At the DFT-r2SCAN level, RhIrO4 in #65 shows an interband ε2 (0.5 eV) of 42, an interband ε2 (0.75 eV) of 13, an interband ε2 (1 eV) of 8.3, an interband ε2 (1.25 eV) of 7.2, an interband ε2 (1.5 eV) of 6.5 and an interband ε2 (2 eV) of 4.6.

At the r²SCAN+rVV10 level, La7BBr12 in #148 shows an electrons per atom (filled shells, La 5d) of 1.9, a band centre from the valence band top (filled shells, La 5d) of -3.11 eV, an electrons per atom (filled shells, La 4f) of 0.2, a band centre from the valence band top (filled shells, La 4f) of -2.79 eV, an electrons per atom (filled shells, B 2p) of 2.4 and a band centre from the valence band top (filled shells, B 2p) of -0.99 eV.

At the r²SCAN shifted to the HSE06 gap level, BaZrF6 in #67 shows a refractive index at long wavelengths of 1.55, an electronic permittivity of 2.39, a refractive index at 589 nm of 1.56, a birefringence at long wavelengths of 0.021, a birefringence at 589 nm of 0.022 and a Abbe number of 83.

According to DFT-r2SCAN, Ti3Ir2Au3 in #189 has a mean Bader basin volume (Ti) of 9.4 Å³, a mean Bader basin volume (Ir) of 20.3 Å³ and a mean Bader basin volume (Au) of 20.6 Å³.

At the DFT-r2SCAN level, Ti4ZnPN2 in #187 shows a theoretical band gap of 0.0 eV.

At the r²SCAN+rVV10 level, Cs3CaNp3S8 in #166 shows a mean Bader charge (Cs) of 0.81 e, a mean Bader charge (Ca) of 1.51 e, a mean Bader charge (Np) of 2.01 e and a mean Bader charge (S) of -1.24 e.

At the DFT-r2SCAN level, RbLi2BN2 in I4/mmm shows a mean electron mass of 0.47 electron masses.

At the DFT-r2SCAN level, LiCuThS3 in #63 shows a mean Bader charge (Li) of 0.93 e, a mean Bader charge (Cu) of 0.39 e, a mean Bader charge (Th) of 2.31 e and a mean Bader charge (S) of -1.21 e.